DFT results

r2SCAN+rVV10 shifted to the HSE06 gap predicts that C17H14FeO3 (space group P-1) has a n(589 nm) at 22° from the a axis of 1.78, a n(589 nm) at 32° from the b axis of 1.96 and a principal refractive index at 589 nm (axis inclined 27° to c) of 2.39.